Computed values

gas-phase dissociative ionization e⁻ + RhCp(CNMe) → Rh(CNMe) + Cp⁺ + 2 e⁻, CNMe: methyl isocyanide by r2SCAN-D4//ωB97X-D3(BJ) (remark: not checked against measurements; a ground state's spin is unsure) => thermodynamic threshold (T = 0 K) 11.25 eV
clean W(110) surface, H2O adsorbed on a full inhibitor layer of hexamethyldisilazane (bound by SiMe3(NHSiMe3) → Si2C6H18N* + ½ H2; 2.0 per nm²), 1.48 nm² cell by optB88-vdW//r2SCAN+rVV10 (remark: r2SCAN+rVV10 missed its lab check on layers' densities and losses; includes a rearrangement of the surface; some of the layer's molecules broke further as it was packed) => E_ads of the molecule (negative = bound) -0.64 eV
gaseous RuCl4⁻, quartet, anion of: ruthenium tetrachloride by ωB97X-D3(BJ) => zero-point energy EZP 0.124 eV, highest harmonic vibrational frequency 367 cm⁻¹
gas-phase reaction SiMe2(OMe)2 → SiMe2(OMe) + OMe by a collision-limit estimate on PBE0-D3(BJ) (remark: not checked against measurements) => upper bound on log10(k∞/s⁻¹) at 200 °C -32.6, upper bound on log10(k∞/s⁻¹) at 300 °C -23.5, upper bound on log10(k∞/s⁻¹) at 400 °C -17.1
atomic P on the stepped Mo(321) surface, 1.8 P atoms/nm², most stable site by rev-vdW-DF2 (remark: this method missed its lab check on pure metals) => energy of adsorption per phosphorus atom from PH3 gas with 3/2 H2 gas given off (negative for an exothermic process) -2.76 eV
monoclinic hafnium(IV) oxide [P21/c], B interstitial defect, net spin 0 μB at charge -1 and 1 μB at charge -2 by hybrid DFT (HSE06) (remark: one charge is never the lowest (negative U); the host also self-traps holes; from an extrapolated curve; such barriers missed their lab check, and real ones can be far lower) => hole capture barrier from Marcus theory (initial charge state -2) 2.33 eV
a-Al2O3 (7.2 OH/nm²), reaction O-H* + AsH3 → O-AsH2* + H2, 1.11 nm² cell, gas at 10 Pa by transition-state theory on optB88-vdW//r2SCAN+rVV10 (remark: not checked against measurements; a product has no bond to the surface, and might desorb; includes a surface proton's move; one patch of a glass that a learned potential made; the slab has a lower form) => lg(k_des/s⁻¹) for gaseous product desorption, T = 250 °C 12.9
amorphous phase of In-Ga-Zn-O with 2:1:1 cation stoichiometry, O atom (bonded to 1 In, 1 Ga and 1 Zn at 1.78 to 2.06 Å), defect-free, quenched sample 5 by r2SCAN with semicore states (remark: such values missed their lab check; a learned potential made the glass) => nuclear quadrupole coupling constant C_Q of ¹⁷O 5.55 MHz